ZnBr* + * → Zn* + Br* on Mo(110), with * a surface site by harmonic transition-state theory on optB88-vdW//rev-vdW-DF2 (remark: the same calculation in rev-vdW-DF2 missed its lab check on barriers) → log10 of the forward rate constant in s⁻¹ (200 °C) 11.9, log10 of the forward rate constant in s⁻¹ (300 °C) 12.0, log10 of the forward rate constant in s⁻¹ (400 °C) 12.1, log10 of the backward rate constant in s⁻¹ (300 °C, per site at unit coverages) 7.2
C2H2_ad → 2 CH_ad on Ru(10-15) by harmonic transition-state theory on RPBE//rev-vdW-DF2 → log10 of the forward rate constant in s⁻¹ (200 °C) 2.1, log10 of the forward rate constant in s⁻¹ (300 °C) 4.0, log10 of the forward rate constant in s⁻¹ (400 °C) 5.4, log10 of the backward rate constant in s⁻¹ (300 °C, per site at unit coverages) 0.7, log10 of the reaction probability per collision from the gas (300 °C) 0.0
c-[CH(O)CH2CH2CHCHCH2CH2CH]* + O* → c-[CCH2CH2CHCH(O)CH2CH2CH]* + OH* on Ir(211) by harmonic transition-state theory on rev-vdW-DF2 (remark: this method missed its lab check on barriers; a lower path, on which other bonds change too, may exist) → log10 of the forward rate constant in s⁻¹ (200 °C, per site at unit coverages) -3.8, log10 of the forward rate constant in s⁻¹ (300 °C, per site at unit coverages) -0.6, log10 of the forward rate constant in s⁻¹ (400 °C, per site at unit coverages) 1.6, log10 of the backward rate constant in s⁻¹ (300 °C, per site at unit coverages) -4.0
elementary step CH2C(O)CHCCHC* + * → CCHCCHCO* + CH2* on Rh(111) by harmonic transition-state theory on r2SCAN+rVV10//rev-vdW-DF2 (remark: the same calculation in rev-vdW-DF2 missed its lab check on barriers; the slab's lower magnetic state isn't used) → log10 of the forward rate constant in s⁻¹ (200 °C) 1.1, log10 of the forward rate constant in s⁻¹ (300 °C) 3.3, log10 of the forward rate constant in s⁻¹ (400 °C) 4.9, log10 of the backward rate constant in s⁻¹ (300 °C, per site at unit coverages) 3.0
CO2* → CO* + O* on N/Ti-terminated TiN(100) by harmonic transition-state theory on rev-vdW-DF2 (remark: this method missed its lab check on barriers) → log10 of the forward rate constant in s⁻¹ (200 °C) 7.9, log10 of the forward rate constant in s⁻¹ (300 °C) 9.1, log10 of the forward rate constant in s⁻¹ (400 °C) 9.9, log10 of the backward rate constant in s⁻¹ (300 °C, per site at unit coverages) 8.3, log10 of the reaction probability per collision from the gas (300 °C) -0.5
cleavage of hydrogen from surface-bound CH3O, with HCHO and H both staying adsorbed, on NbSi2(10-12) terminated by silicon by harmonic transition-state theory on r2SCAN+rVV10//rev-vdW-DF2 (remark: the same calculation in rev-vdW-DF2 missed its lab check on barriers) → log10 of the forward rate constant in s⁻¹ (200 °C) -2.2, log10 of the forward rate constant in s⁻¹ (300 °C) 0.3, log10 of the forward rate constant in s⁻¹ (400 °C) 2.1
the reaction SiBrCH3* → SiCH3* + Br* on Si-terminated TaSi2(10-12) by harmonic transition-state theory on r2SCAN+rVV10//rev-vdW-DF2 (remark: the same calculation in rev-vdW-DF2 missed its lab check on barriers) → log10 of the forward rate constant in s⁻¹ (200 °C) 10.8, log10 of the forward rate constant in s⁻¹ (300 °C) 11.1, log10 of the forward rate constant in s⁻¹ (400 °C) 11.3, log10 of the backward rate constant in s⁻¹ (300 °C, per site at unit coverages) 3.5